First-principles data

Q: What does LAK give for MgZnO2 in P3m1 (P3m1-type order, 50% pairs of dissimilar atoms) (remark: doubtful: it includes the strain energy of another functional's geometry)?
A: The E − E(P3m1 order, 33% unlike pairs) is -1.688 meV/atom.

Q: What does WC give for Ga2AlN3 in P63mc (remark: doubtful: it includes the strain energy of another functional's geometry)?
A: The E − E(P3m1 order, 33% unlike pairs) is 0.007 meV/atom.

Task: estimate the DFT (PBE) result for MgZn2O3 in P3m1 (P3m1 order with 17% unlike pairs) (remark: doubtful: it includes the strain energy of another functional's geometry).
Answer: E − E(P3m1 order, 33% unlike pairs) 2.281 meV/atom

Q: What does DFT (PBEsol) give for GaAlN2 in P3m1 (P3m1 order with 50% unlike pairs)?
A: The E − E(P3m1 order, 33% unlike pairs) is 0.978 meV/atom.